Task: estimate the r2SCAN + one-dimensional multiphonon theory with HSE06 coupling result for O on N's site next to a vacancy of N in wurtzite GaN in P63mc (net spin 0 μB at charge +2 and 1 μB at charge +1, in a metastable form at charge +2) (remark: the pair isn't bound at some charges; such values missed their lab check badly, and real capture can be far faster).
Answer: electron capture cross-section σ$_{n}$ at room temperature via direct multiphonon emission, defect charge q = +2 before capture 6.3e-14 cm²

Q: What does DD-r2SCAN + one-dimensional multiphonon theory with HSE06 coupling give for the Sb–Si complex (Sb$_\text{Si}$–Si$_\text{i}$) in diamond cubic Si in Fd$\bar{3}$m (net spin 0 μB at charge +1 and 1 μB at charge 0, in a metastable form at charge +1 and 0) (remark: from an extrapolated curve; other routes probably dominate; such values missed their lab check badly, and real capture can be far faster)?
A: The electron capture cross-section σ$_{n}$ at room temperature via direct multiphonon emission, defect charge q = +1 before capture is 2.5e-15 cm².

Q: What does HSE06 + one-dimensional multiphonon theory give for Al on Si's site next to Si on C's site in 4H-SiC in P63mc (on the quasi-cubic site of C and the quasi-cubic site of Si, net spin 1 μB at charge 0 and 0 μB at charge -1) (remark: the pair isn't bound at some charges; other routes probably dominate; such values missed their lab check badly, and real capture can be far faster)?
A: The electron capture cross-section σ$_{n}$ at room temperature via direct multiphonon emission, defect charge q = 0 before capture is 3.1e-22 cm², the electron capture cross-section σ$_{n}$ at 150 K via direct multiphonon emission, defect charge q = 0 before capture is 1.5e-22 cm², the electron capture cross-section σ$_{n}$ at 450 K via direct multiphonon emission, defect charge q = 0 before capture is 1e-21 cm², the electron capture coefficient C$_{n}$ at room temperature by direct multiphonon capture, initial charge state 0 is 6.1e-15 cm³/s, the activation energy of the electron capture cross-section near 300 K, charge state 0 is 0.06 eV and the direct multiphonon hole capture cross-section at room temperature, charge state -1 is 1.7e-20 cm².